Computed values

| formula | system | functional | remark | initial mean Bader charge of surface Si later bonded to 1 added Br [e] | ⟨q_Bader⟩ after modification, surface Si coordinated by 1 added Br [e] | average initial length of the Si–C back bonds left unbroken by the modification, for surface Si atoms that bond to 1 added Br [angstrom] | mean Si–C back-bond length after modification, intact back bonds of surface Si bonded to 1 added Br [angstrom] |
|---|---|---|---|---|---|---|---|
| 4H-SiC(000-1) surface with every top-layer C capped by one H, after 9.2 H per nm² are exchanged for Br | surface area of 0.98 nm² per cell | r²SCAN+rVV10 | a rebuilt layer, which a real surface needn't reach; on the hexagonally stacked one of this polytype's two terraces | 2.91 | 2.84 | 1.873 | 1.885 |